When hexagonal GdOs3B2 (P6/mmm) is calculated with r²SCAN, the average volume per atom is 13.4 Å3/atom.
When trigonal AlSeF7 (P3) is calculated with r²SCAN, the incompressibility is 13 GPa.
We ran r2SCAN+rVV10 on ZnSnP2 (P-4m2) and found that its net magnetic moment μ is 0.00 Bohr magnetons per atom.
We ran r²SCAN on hexagonal NiTe (remark: the magnetic order is undecided) and found that its largest atom-resolved magnetic moment is 0.46 Bohr magnetons, its magnetization is 0.00 T, its magnitude of the spin polarization at the Fermi level is 0.00 % and its energetic preference for ferromagnetism over the lowest-lying alternative ordering is -2 meV per magnetic atom.
We ran GGA-PBEsol on Sc2GaAl (Fm-3m) and found that its net magnetic moment μ is 0.00 Bohr magnetons per atom.
When triclinic Cr2Se2S (P-1) is calculated with r2SCAN+rVV10, the E_form is -0.90 eV per atom.
When trigonal BaAlRhO4 (P3) is calculated with r²SCAN, the E_form is -2.33 eV per atom.
We ran r²SCAN on the (010) surface plane of monoclinic Ca2Ni6AlO14 (P2_1/m) and found that its surface formation energy is 0.85 J m⁻².
When LuVRu4Sn2 (P4/mmm) is calculated with r²SCAN, the incompressibility is 204 GPa.
When monoclinic Cu3Zn2O5 (C2) is calculated with r²SCAN (remark: the magnetic order is undecided), the largest atom-resolved magnetic moment is 0.60 Bohr magnetons, the magnetization is 0.10 T and the energetic preference for ferromagnetism over the lowest-lying alternative ordering is -51 meV per magnetic atom.
We ran r2SCAN+U on BaMgVF6 (P21/c) and found that its average volume per atom is 14.3 Å3/atom.
When Mg3V2O5 (R-3m) is calculated with r2SCAN+U, the theoretical direct gap E_g^dir is 2.67 eV.
We ran r²SCAN on the (10-17) surface plane of rhombohedral Zn2AuInO4 (R-3m) and found that its surface formation energy is 1.07 J m⁻².
When tetragonal MnPdBe (P4/mmm) is calculated with r²SCAN, the E_form is -0.35 eV per atom.
We ran r²SCAN on Ca2TaN3 (Cmc21) (no spin) and found that its theoretical band gap is 3.38 eV.
When V4Si4O13 (P-1) is calculated with a test of r2SCAN+U's magnetic order (no splitting calculated) (remark: not an altermagnet), the average altermagnetic spin splitting (HSE06) is 0.000 eV.
When MnInO3 (R3m) is calculated with r²SCAN, the incompressibility is 190 GPa.
We ran the learned potential PET-OMATPES, at its own relaxed structure and not DFT's on GdZn3O4 (P3) and found that its volume after relaxation with a machine learning potential is 13.40 Å3/atom, its MLIP formation energy (MLIP-relaxed structures) is -2.087 eV per atom and its ΔE_MLIP vs. competing phases (all phases MLIP-relaxed) is 95 meV/atom.
When cubic AgPF6 (Fm-3m) is calculated with r²SCAN, the density is 3.11 g/cm³, the E_hull (compound itself excluded from the hull) is 34 meV/atom and the crystal binding energy relative to isolated atoms is 3.86 eV per atom.
When monoclinic Ta3N4 (C2/c) is calculated with r²SCAN, the density is 13.79 g/cm³, the E_hull (compound itself excluded from the hull) is -4 meV/atom, the crystal binding energy relative to isolated atoms is 7.46 eV per atom and the DOS at the Fermi level is 0.17 per eV per atom.
When the (0001) surface plane of trigonal NbVTe4 (P-3m1) is calculated with r²SCAN, the surface formation energy is 0.06 J m⁻².
When trigonal SrLa (P-3) is calculated with r²SCAN, the average volume per atom is 47.6 Å3/atom.
We ran r²SCAN on trigonal LiMnSe2 (P-31m) and found that its density is 5.00 g/cm³, its E_hull (compound itself excluded from the hull) is 47 meV/atom, its crystal binding energy relative to isolated atoms is 3.45 eV per atom and its DOS at the Fermi level is 0.27 per eV per atom.
When cubic V6BiP (F4_132) is calculated with r²SCAN, the net magnetic moment μ is 0.00 Bohr magnetons per atom.
When AuCrF7 (P-1) is calculated with r2SCAN+U+rVV10, the largest atom-resolved magnetic moment is 1.60 Bohr magnetons, the magnetization is 0.00 T and the energetic preference for ferromagnetism over the lowest-lying alternative ordering is -11 meV per magnetic atom.
When hexagonal Ni4Sb3Te2 (P-6m2) is calculated with r²SCAN, the density is 8.00 g/cm³, the E_hull (compound itself excluded from the hull) is 1 meV/atom, the crystal binding energy relative to isolated atoms is 3.68 eV per atom and the DOS at the Fermi level is 0.44 per eV per atom.
We ran r²SCAN on SmCr2Si2 (P4/mmm) (remark: 4f levels left out) and found that its theoretical band gap is 0.00 eV.
We ran r2SCAN+rVV10 on monoclinic V3As2Se3 (Pm) and found that its density is 5.79 g/cm³, its E_hull (compound itself excluded from the hull) is 40 meV/atom, its crystal binding energy relative to isolated atoms is 4.41 eV per atom and its DOS at the Fermi level is 0.24 per eV per atom.
We ran r²SCAN on the (100) surface of Fe2Co4AlGe (P4/mmm) and found that its surface formation energy is 2.33 J m⁻².
When B12OS (R3m) is calculated with HSE, the theoretical band gap is 3.27 eV.
When Ga2NbO5 (Pca21) is calculated with r²SCAN, the density is 5.56 g/cm³, the E_hull (compound itself excluded from the hull) is 32 meV/atom and the crystal binding energy relative to isolated atoms is 5.62 eV per atom.
When orthorhombic Ag2InSbO6 (Imma) is calculated with r2SCAN+rVV10, the largest atom-resolved magnetic moment is 0.30 Bohr magnetons, the magnetization is 0.00 T, the magnitude of the spin polarization at the Fermi level is 95 % and the energetic preference for ferromagnetism over the lowest-lying alternative ordering is -7 meV per magnetic atom.